Computed values

bond scission of adsorbed SiH2OH that gives SiHOH* and H* on molybdenum (111) by harmonic transition-state theory on rev-vdW-DF2 (remark: this method missed its lab check on barriers) → log10(kf/s⁻¹) at 200 °C 10.9, log10(kf/s⁻¹) at 300 °C 11.3, log10(kf/s⁻¹) at 400 °C 11.6, log10 of the site-normalized backward rate constant in s⁻¹ at unit coverages, 300 °C 9.1
TiO2 termination of the clean tetragonal SrTiO3(001) surface, etch step *TiF + HF(g) → *TiF-F + H (on 1 O) (HF splitting its H-F bond; once the site has reacted with 1 HF), 1.21 nm² slab cell by r²SCAN+rVV10 → net Bader charge on the reacting Ti atom at the saddle point 2.34 e, net Bader charge on the reacting O atom at the saddle point -1.36 e, net Bader charge on the reacting F atom at the saddle point -0.77 e, net Bader charge on the reacting H atom at the saddle point 0.65 e
gaseous Ta(SH)4⁻, singlet, anion of: tetrakis(sulfanyl)tantalum by ωB97M-V//ωB97X-D3(BJ) (remark: a ground state's spin is unsure; spin-contaminated) → singlet–triplet electronic energy gap (ET − ES) 0.04 eV
an adlayer of PF3 on Co(0001), 0.85 nm² cell by rev-vdW-DF2 (remark: not checked against measurements; at best metastable in rev-vdW-DF2; a forced packing, past saturation) → adsorption energy per adsorbate averaged over the adlayer, 7.1 per square nanometre, negative if bound -0.43 eV
indium gallium zinc oxide InGaZnO4 in P2/m, N replacing O (NO), Ga and Zn ordered in rows, charge 0, spin 1/2, on the O site with 2 Ga and 2 Zn at a mean 2.03 Å, about Cs symmetry, nucleus: N with 2 Ga at 1.92 Å and 1 Zn at 1.98 Å, part of the defect and with the most spin by hybrid DFT (HSE06) → a_iso(¹⁴N) 31.1 MHz, b(¹⁴N) in A∥ = a + 2b 39.1 MHz, CQ(¹⁴N) 4.54 MHz, asymmetry parameter η 0.26, ∫(ρ↑ − ρ↓) dV over the atom's Voronoi cell 0.843 electrons, s-projected spin magnetization within the atom's PAW sphere 0.022 electrons
m-HfO2, Cu replacing Hf (CuHf), total magnetization (μB): 2 for q = -1, 1 for q = -2, metastable minimum for q = -1 by DD-r²SCAN → (-/2-) double acceptor level above the valence band 1.78 eV, (-/2-) double acceptor level below the conduction band 4.80 eV
gaseous YHCl2, name: dichlorohydridoyttrium by binary-encounter-Bethe (BEB) theory on Hartree-Fock orbitals with an ωB97M-V threshold (remark: not checked against measurements; Hartree-Fock's electronic state may differ from DFT's) → peak total electron-impact ionisation cross-section 10.9 Å², electron ionization (EI) cross-section peak energy 67 eV
Pd in Fm-3m, Cl migration by the interstitial mechanism, under 1 bar of Cl2, as if the solution stayed dilute and no compound formed by RPBE + harmonic transition-state theory on rescaled r²SCAN geometries and vibrations (remark: not checked against measurements; run without spin, though r2SCAN would give the crystal moments) → base-10 logarithm of the permeability in atoms per meter per second at 100 °C -32.5, base-10 logarithm of the permeability in atoms per meter per second at 400 °C -10.1, base-10 logarithm of the permeability in atoms per meter per second at 800 °C 0.3
amorphous In-Ga-Zn oxide (In:Ga:Zn = 2:1:3), Ga atom (bonded to 5 O at 1.84 to 2.07 Å), defect-free, quenched sample 1 by DFT (r2SCAN) (remark: such values missed their lab check; a learned potential made the glass) → quadrupole interaction constant C_Q of the ⁷¹Ga nucleus -13.9 MHz, electric field gradient asymmetry parameter 0.38
elementary step CHCC* + * → CH* + C2* on Si-terminated NiSi2(111) by harmonic transition-state theory on r²SCAN+rVV10//rev-vdW-DF2 (remark: the same calculation in rev-vdW-DF2 missed its lab check on barriers; the surface itself rearranges; a much lower path may exist) → log10(kf/s⁻¹) at 200 °C -8.9, log10(kf/s⁻¹) at 300 °C -5.1, log10(kf/s⁻¹) at 400 °C -2.4, log10 of the site-normalized backward rate constant in s⁻¹ at unit coverages, 300 °C 4.3
reaction Mo((CH3)3CN)* → Mo* + (CH3)3CN* on Si-terminated tetragonal MoSi2(112) by rev-vdW-DF2 (remark: a much lower path may exist) → length of the breaking Mo-N bond in the transition state 2.98 Å, magnitude of the imaginary vibrational wavenumber at the saddle point, slab kept rigid 136 1/cm, net Bader charge of the adsorbate at the transition state -0.97 e, ΔZPE‡ (forward) -0.05 eV
amorphous Al2O3 with 7.2 OH per nm², carrying the product of MoF6 → MoF5* + F* (with one of the surface's O pulled off it and onto the Mo in the product's settled form, so that the unit has no bond to the surface), reaction MoOF5* + H2 → MoHF5(OH)*, 1.11 nm² surface unit cell, gas-phase pressure of 10 Pa by transition-state theory on rev-vdW-DF2//r²SCAN+rVV10 (remark: not checked against measurements; one patch of a glass that a learned potential made; the precursor's own reaction is doubtful; the slab has a lower form; with estimated vibrations) → log10(k/s⁻¹) from the adsorbed state at 250 °C -10.7